Calculated properties

[r2SCAN meta-GGA] a-Co-Fe-P (29 at.% Fe and 11 at.% P, balance Co) (remark: a learned potential made the glass): volumetric mass density = 8.059 g/cm³, CN_avg = 12.5, average bond length d_avg = 2.529 Å, energy of formation from the elements = -0.0340 eV/atom
[r2SCAN+rVV10] amorphous Ti47Ba21Zr18Nb14 oxide (remark: a learned potential made the glass): volumetric mass density = 4.732 g/cm³, Young's modulus E = 90.1 GPa, avg. CN of cations = 6.39, average bond length d_avg = 2.241 Å, energy of formation from the elements = -3.36 eV/atom
[r2SCAN meta-GGA] a-Co3B (remark: a learned potential made the glass): volumetric mass density = 8.223 g/cm³, CN_avg = 12.1, average bond length d_avg = 2.374 Å, energy of formation from the elements = 0.0204 eV/atom
[r2SCAN meta-GGA] a-Zr-Ni-P (44 at.% Ni and 11 at.% P, balance Zr) (remark: a learned potential made the glass): volumetric mass density = 7.259 g/cm³, CN_avg = 11.8, average bond length d_avg = 2.823 Å, energy of formation from the elements = -0.548 eV/atom
[r2SCAN+rVV10] amorphous Zr57Ta27Si10Nb6 oxide (remark: a learned potential made the glass): volumetric mass density = 5.801 g/cm³, Young's modulus E = 101 GPa, avg. CN of cations = 5.99, average bond length d_avg = 2.050 Å, energy of formation from the elements = -3.34 eV/atom
[r2SCAN+rVV10] non-crystalline SiBaMgON (25.6 at.% Si, 12.1 at.% Ba, 5.6 at.% Mg, 32.3 at.% O and 24.4 at.% N) (remark: a learned potential made the glass): volumetric mass density = 3.846 g/cm³, Young's modulus E = 83.0 GPa, avg. CN of cations = 5.08, average bond length d_avg = 2.223 Å, energy of formation from the elements = -2.25 eV/atom
[r2SCAN+rVV10] amorphous Al57Bi37Ta6 oxide (remark: a learned potential made the glass): volumetric mass density = 6.008 g/cm³, Young's modulus E = 81.2 GPa, avg. CN of cations = 4.80, average bond length d_avg = 2.008 Å, energy of formation from the elements = -2.52 eV/atom
[r2SCAN+rVV10] non-crystalline S-Ge (45 at.% Ge, balance S) (remark: a learned potential made the glass): volumetric mass density = 3.409 g/cm³, Young's modulus E = 29.6 GPa, CN_avg = 2.86, average bond length d_avg = 2.324 Å, energy of formation from the elements = -0.202 eV/atom
[r2SCAN+rVV10] amorphous Ge40As17Se43 (remark: a learned potential made the glass): volumetric mass density = 4.698 g/cm³, Young's modulus E = 29.0 GPa, CN_avg = 2.97, average bond length d_avg = 2.455 Å, energy of formation from the elements = -0.0858 eV/atom
[a learned potential] non-crystalline Se-Sb-Ge-As (20 at.% Sb, 17 at.% Ge and 11 at.% As, balance Se): volumetric mass density = 4.747 g/cm³, number of atoms per unit volume = 33.24 atoms/nm³, ⟨CN⟩ = 2.733
[r2SCAN+rVV10] non-crystalline Sb-Se-Ge-Si (36 at.% Se, 12 at.% Ge and 7 at.% Si, balance Sb) (remark: a learned potential made the glass): volumetric mass density = 5.163 g/cm³, Young's modulus E = 25.0 GPa, CN_avg = 2.92, average bond length d_avg = 2.643 Å, energy of formation from the elements = -0.0821 eV/atom
[r2SCAN+rVV10] non-crystalline AlLaMgON (23.5 at.% Al, 9.8 at.% La, 9.4 at.% Mg, 53.3 at.% O and 4 at.% N) (remark: a learned potential made the glass): volumetric mass density = 4.065 g/cm³, Young's modulus E = 118 GPa, avg. CN of cations = 4.95, average bond length d_avg = 2.079 Å, energy of formation from the elements = -3.15 eV/atom
[r2SCAN+rVV10] non-crystalline SiAlLaON (20.9 at.% Si, 8.8 at.% Al, 7 at.% La, 59.6 at.% O and 3.8 at.% N) (remark: a learned potential made the glass): volumetric mass density = 3.345 g/cm³, Young's modulus E = 77.4 GPa, avg. CN of cations = 4.58, average bond length d_avg = 1.918 Å, energy of formation from the elements = -3.05 eV/atom
[r2SCAN+rVV10] non-crystalline Se-Sb-As (11 at.% Sb and 8 at.% As, balance Se) (remark: a learned potential made the glass): volumetric mass density = 4.562 g/cm³, Young's modulus E = 14.5 GPa, average bond length d_avg = 2.464 Å, energy of formation from the elements = 0.00376 eV/atom
[r2SCAN+rVV10] non-crystalline tantalum silicon aluminum zirconium oxide (Si/(Ta+Si+Al+Zr) = 0.27, Al/(Ta+Si+Al+Zr) = 0.11, Zr/(Ta+Si+Al+Zr) = 0.1) (remark: a learned potential made the glass): volumetric mass density = 5.461 g/cm³, Young's modulus E = 82.0 GPa, avg. CN of cations = 4.99, average bond length d_avg = 1.883 Å, energy of formation from the elements = -3.07 eV/atom
[r2SCAN+rVV10] amorphous La73Si19Hf8 oxide (remark: a learned potential made the glass): volumetric mass density = 5.949 g/cm³, Young's modulus E = 87.8 GPa, avg. CN of cations = 6.21, average bond length d_avg = 2.352 Å, energy of formation from the elements = -3.63 eV/atom
[r2SCAN+rVV10] non-crystalline Se-Ge-Sb-As (30 at.% Ge, 24 at.% Sb and 15 at.% As, balance Se) (remark: a learned potential made the glass): volumetric mass density = 5.164 g/cm³, Young's modulus E = 31.1 GPa, CN_avg = 3.07, average bond length d_avg = 2.567 Å, energy of formation from the elements = -0.0224 eV/atom
[r2SCAN+rVV10] non-crystalline Te-As (33 at.% As, balance Te) (remark: a learned potential made the glass): volumetric mass density = 5.450 g/cm³, Young's modulus E = 18.0 GPa, CN_avg = 2.43, average bond length d_avg = 2.694 Å, energy of formation from the elements = 0.122 eV/atom
[r2SCAN meta-GGA] amorphous Co77Ta17W6 (remark: a learned potential made the glass): volumetric mass density = 11.76 g/cm³, CN_avg = 12.6, average bond length d_avg = 2.597 Å, energy of formation from the elements = 0.0987 eV/atom
[r2SCAN+rVV10] non-crystalline indium gallium magnesium zinc oxide (Ga/(In+Ga+Mg+Zn) = 0.19, Mg/(In+Ga+Mg+Zn) = 0.08, Zn/(In+Ga+Mg+Zn) = 0.07) (remark: a learned potential made the glass): volumetric mass density = 6.343 g/cm³, Young's modulus E = 106 GPa, avg. CN of cations = 5.33, average bond length d_avg = 2.096 Å, energy of formation from the elements = -1.88 eV/atom
[r2SCAN+rVV10] non-crystalline indium tin magnesium oxide (Sn/(In+Sn+Mg) = 0.19, Mg/(In+Sn+Mg) = 0.11) (remark: a learned potential made the glass): volumetric mass density = 6.619 g/cm³, Young's modulus E = 125 GPa, avg. CN of cations = 5.75, average bond length d_avg = 2.140 Å, energy of formation from the elements = -1.89 eV/atom
[r2SCAN meta-GGA] a-Co-B-Sc (20 at.% B and 5 at.% Sc, balance Co) (remark: a learned potential made the glass): volumetric mass density = 7.872 g/cm³, CN_avg = 12.1, average bond length d_avg = 2.434 Å, energy of formation from the elements = -0.0150 eV/atom
[r2SCAN+rVV10] non-crystalline tin silicon gallium oxide (Si/(Sn+Si+Ga) = 0.26, Ga/(Sn+Si+Ga) = 0.08) (remark: a learned potential made the glass): volumetric mass density = 5.355 g/cm³, Young's modulus E = 104 GPa, avg. CN of cations = 5.24, average bond length d_avg = 1.968 Å, energy of formation from the elements = -2.03 eV/atom
[a learned potential] non-crystalline SiYMgTaON (15.2 at.% Si, 11.7 at.% Y, 7.4 at.% Mg, 4.7 at.% Ta, 48.8 at.% O and 12.2 at.% N): volumetric mass density = 4.423 g/cm³, number of atoms per unit volume = 77.27 atoms/nm³, cation coordination number (average) = 5.162